r2SCAN gives the (0001) surface of trigonal K$_2$Pb$_2$Ge$_2$O$_7$ [P$\bar{3}$] a surface energy of 0.3 J/m2.
DD-r2SCANH with spin-orbit coupling gives B-diniobium pentoxide a theoretical band gap of 4.5 eV. In the lab, Nb2O5 (phase not stated) shows a band gap of 3.4 eV (approximate).
r2SCAN predicts that the (013) surface of orthorhombic CuHf$_6$N$_4$ [Cmcm] has a work function φ of 3.9 eV.
r2SCAN gives cubic Hf$_3$SiO$_8$ [P$\bar{4}$3m] a K$_0$ of 253 GPa.
r2SCAN predicts that orthorhombic LaMgRu [Cmce] has a theoretical density of 6.07 g/cm3, a formation energy with respect to competing phases of -5 meV/atom, a cohesive energy per atom of 4.22 eV/atom and a density of states at the Fermi level of 0.67 per eV per atom.
r2SCAN+rVV10 gives the (001) surface of monoclinic BiSb$_{15}$Br$_{48}$ [Cm] a surface energy of 0.1 J/m2.
r2SCAN+rVV10 gives trigonal Fe$_4$AlGe [P3m1] a theoretical density of 7.39 g/cm3, a formation energy with respect to competing phases of 95 meV/atom, a cohesive energy per atom of 4.64 eV/atom and a density of states at the Fermi level of 0.85 per eV per atom.
r2SCAN gives the (102) surface of tetragonal ZrCuSiP [P4/nmm] a surface energy of 1.5 J/m2.
r2SCAN predicts that interstitial Be in La3Co [Pnma] has a change in total magnetization of the cell upon insertion of one Be atom of -1.36 Bohr magnetons.
r2SCAN+rVV10 gives the (11$\bar{2}$0) surface of trigonal Mg$_4$CdTe$_5$ [P3m1] a surface energy of 0.4 J/m2.
r2SCAN gives the (110) surface of orthorhombic CsN$_3$O$_4$ (caesium dinitramide) [Pca2$_1$] a surface energy of 0.2 J/m2.
r2SCAN predicts that rhombohedral Ac$_3$Pt$_8$Au [R3m] has a shear modulus μ of 46 GPa and a tensile modulus of 124 GPa.
LDA predicts that rhombohedral BaYMg$_{17}$ [R3m] has a theoretical density of 2.35 g/cm3, a formation energy with respect to competing phases of 19 meV/atom and a density of states at the Fermi level of 0.50 per eV per atom.
r2SCAN+rVV10 predicts that trigonal Pb$_2$Bi$_2$Se$_5$ [P$\bar{3}$m1] (orbitals: Bi Pb Se) has a relative Se-p weight at the valence band edge of the isolated layer of 63 %, a monolayer CBM Bi(s) fraction of 0.00 %, a proportion of bismuth p states at the bottom of the conduction band of a free-standing single layer of 42 %, a monolayer CBM Pb(s) fraction of 0.00 %, a proportion of lead p states at the bottom of the conduction band of a free-standing single layer of 31 % and a monolayer CBM Se(s) fraction of 19 %.
r2SCAN gives tetragonal CaPd$_5$Te [P4/mmm] a ΔH$_f$ of -0.5 eV/atom.
RPBE gives the (111) surface of W3Fe3C [Fd-3m] (remark: on the WFe side of (111)) an activation barrier E$_a$ for dissociating gaseous CO on the surface, calculated with the RPBE functional of 0.00 eV.